Calculated properties

| crystal | system | method | remark | φ (uncoated substrate) [eV] |
|---|---|---|---|---|
| clean Cu(111) single-crystal surface | ordered monolayer of the alkyne C6H10 (R-C≡CH → RCC* + ½ H2, R = butyl), 3.64 molecules per nm², 1 per cell | optB88-vdW on rev-vdW-DF2 geometries | not checked against measurements; noisy by about 0.05 eV | 5.08 |
| bare Mo(110) | ordered monolayer of the thiol C2H6S (R-SH → RS* + ½ H2, R = ethyl), 4.77 molecules per nm², 1 per cell | optB88-vdW on rev-vdW-DF2 geometries | not checked against measurements; noisy by about 0.05 eV | 4.85 |